Calculated properties

MnPd4Zn3 (Pmmm); r2SCAN; elastic constant (C11) 184 GPa; elastic constant (C12) 136 GPa; elastic constant (C13) 137 GPa; elastic constant (C22) 217 GPa; elastic constant (C23) 115 GPa; elastic constant (C33) 217 GPa
hexagonal PdCo<sub>3</sub> (P6<sub>3</sub>/mmc, hexagonal); r2SCAN; nearest neighbours (Co–Co) 2.43 Å; nearest neighbours (Co–Pd) 2.59 Å
tetragonal Pd<sub>2</sub>MgSc<sub>3</sub> (P4/mmm, tetragonal); r2SCAN; unscreened plasma energy of free electrons 4.60 eV; least unscreened plasma energy over polarisations 3.44 eV; lowest plasmon 11.39 eV; plasmonic quality −ε1/ε2 at 633 nm 0.51; sunlight absorbed by an opaque piece 40 %; daylight through a 10 nm film 45 %
orthorhombic C<sub>13</sub>H<sub>8</sub>Br<sub>2</sub>O (Ccc2, orthorhombic); r2SCAN+rVV10; hole mass (along b) 5.0 m_e; hole mass (along a) 31 m_e; hole mass (along c) 39 m_e
LaRuZn4 (Pmma); r2SCAN; interband ε2 (3 eV) 13; interband ε2 (5 eV) 7.5
trigonal Ir<sub>2</sub>Eu<sub>3</sub>H<sub>12</sub> (P-3m1, trigonal); r2SCAN shifted to the HSE06 gap; refractive index at 589 nm (across c) 2.72; refractive index at 589 nm (along c) 2.96
TiFe4Si2 (P42/mnm); r2SCAN; field gradient Vzz (Ti) 3.62 ×10²¹ V/m²; field gradient's asymmetry (Ti) 0.73; quadrupole coupling size (Ti) 21.6 MHz; highest NQR line (Ti) 4.36 MHz; field gradient Vzz (Fe) 4.66 ×10²¹ V/m²; field gradient's asymmetry (Fe) 0.56
triclinic TiSn<sub>2</sub>V<sub>3</sub>P<sub>6</sub>O<sub>24</sub> (P1, triclinic); r2SCAN+U shifted to the HSE06 gap; refractive index at long wavelengths 1.92; electronic permittivity 3.67; refractive index at 589 nm 1.33; birefringence at long wavelengths 0.112; birefringence at 589 nm 0.710; onset of direct absorption at 1 per μm 1.88 eV
tetragonal MnCrLaC<sub>2</sub> (I-4m2, tetragonal); r2SCAN; formation energy -0.14 eV per atom
triclinic C<sub>12</sub>H<sub>12</sub>N<sub>2</sub>O<sub>5</sub>S (P-1, triclinic); r2SCAN+rVV10; distance to the next valence band 0.07 eV
orthorhombic CoW<sub>3</sub>B<sub>4</sub> (Pmm2, orthorhombic); r2SCAN; mean Bader charge (W) 0.85 e; mean Bader charge (Co) 0.25 e; mean Bader charge (B) -0.70 e
orthorhombic SnAu<sub>4</sub>Ba (Cmcm, orthorhombic); r2SCAN; absorption of a small sphere in water (400 to 700 nm) 22 μm²/μm³; absorption of a small sphere in water (700 to 1350 nm) 5.0 μm²/μm³
Ba3Pt2InO9 (P63/mmc); HSE06; sizes of the largest moments within atomic spheres (Pt) 0.16 μB
monoclinic CsS<sub>2</sub>O<sub>4</sub> (P2<sub>1</sub>/c, monoclinic); r2SCAN; electrons per atom (filled shells, Cs 5p) 6.0; band centre from the valence band top (filled shells, Cs 5p) -6.12 eV; electrons per atom (filled shells, S 3p) 2.4; band centre from the valence band top (filled shells, S 3p) -4.26 eV; electrons per atom (filled shells, O 2p) 4.8; band centre from the valence band top (filled shells, O 2p) -3.34 eV
orthorhombic MnBa<sub>2</sub>O<sub>4</sub> (Pna2<sub>1</sub>, orthorhombic); r2SCAN+U; net magnetic moment 0.00 μB per atom
trigonal Hf<sub>2</sub>LaBa<sub>3</sub>O<sub>9</sub> (P-3m1, trigonal); HSE06; calculated gap of one spin 5.75 eV